First-principles data

crystal; symmetry; system; theory; r²SCAN-based G₀W₀ offset of the lowest unoccupied d level above the conduction band edge [eV]
spinel Ni2GeO4; -; start: r²SCAN; spin-polarised G0W0@r²SCAN; 0.86
V2SiO5; Fddd, #70; start: r²SCAN; spin-polarised G0W0@r²SCAN; 0.00
Ba3Mn2O8; R-3m, #166; start: r²SCAN; spin-polarised G0W0@r²SCAN; 0.00